Computed values

Ge2Sb2Te4S (P-3m1) was studied in HSE06+D3, where its volume equals 26.6 Å³/atom. Within HSE06+D3, GaInAg<sub>2</sub>S<sub>4</sub> (#82) is found to have a magnetic moment of 0.00 μB/atom. Within r2SCAN, GaCu<sub>2</sub>Lu(10-16) (#194) is found to have a work function of 3.56 eV. Within r2SCAN+rVV10, Ag<sub>2</sub>C<sub>6</sub>H<sub>3</sub>O<sub>4</sub>SBr·H<sub>2</sub>O (#14) is found to have a bulk modulus of 28 GPa. BiLuTe<sub>3</sub> (#166) was studied in r2SCAN+rVV10, where its formation energy equals -0.87 eV/atom. Within r2SCAN+rVV10, Sn<sub>2</sub>HgMgP<sub>4</sub> (#82) is found to have a formation energy of -0.20 eV/atom. ordered LaTe<sub>0.25</sub>S<sub>0.75</sub> (#166) was studied in r2SCAN, where its formation energy equals -2.27 eV/atom. Within r2SCAN, ScTiP (P4/nmm) is found to have a bulk modulus of 126 GPa. Al<sub>3</sub>Ga<sub>12</sub>BP<sub>16</sub> (#217) was studied in r2SCANh, where its volume equals 19.6 Å³/atom. BeCo (#221) was studied in r2SCAN, where its shear modulus equals 119 GPa and its Young's modulus equals 299 GPa. Within r2SCAN, Al<sub>2</sub>Rh<sub>5</sub>As(041) (#55) is found to have a surface energy of 1.92 J/m2. Within r2SCAN, PdIr<sub>3</sub>La<sub>6</sub> (#11) is found to have a magnetic moment of 0.00 μB/atom.